DFT results

[r2SCAN] wurtzite AlN (space group P63mc), Mg on Al's site next to a vacancy of N, charge +2 (remark: such values missed their lab check, which had only other elements): Al 2p ΔBE (initial state, defective minus perfect crystal, 2-atom average at 2.9 Å from the defect center) = 1.74 eV, defect-induced change in the 2p binding energy of one aluminum atom 3.1 Å from the center of the defect (initial-state model, relative to the perfect crystal) = 1.39 eV, Al 2p ΔBE (initial state, defective minus perfect crystal, 2-atom average at 3.2 Å from the defect center) = 0.51 eV, Al 2p ΔBE (initial state, defective minus perfect crystal, 2-atom average at 3.6 Å from the defect center) = 0.50 eV, Al 2p ΔBE (initial state, defective minus perfect crystal, 2-atom average at 3.8 Å from the defect center) = 0.45 eV
[r2SCAN] corundum (aluminum(III) oxide), Si-Cl pair (Si_Al–Cl_O), defect charge of 0 (remark: such values missed their lab check, which had only other elements): defect-induced change in the 2p binding energy of one aluminum atom 2.6 Å from the center of the defect (initial-state model, relative to the perfect crystal) = 0.30 eV, defect-induced change in the 2p binding energy of one aluminum atom 2.8 Å from the center of the defect (initial-state model, relative to the perfect crystal) = -0.29 eV, defect-induced change in the 2p binding energy of one aluminum atom 3.2 Å from the center of the defect (initial-state model, relative to the perfect crystal) = -0.14 eV, defect-induced change in the 2p binding energy of one aluminum atom 3.5 Å from the center of the defect (initial-state model, relative to the perfect crystal) = 0.09 eV, defect-induced change in the 2p binding energy of one aluminum atom 3.7 Å from the center of the defect (initial-state model, relative to the perfect crystal) = -0.18 eV, defect-induced change in the 2p binding energy of one aluminum atom 4.0 Å from the center of the defect (initial-state model, relative to the perfect crystal) = -0.38 eV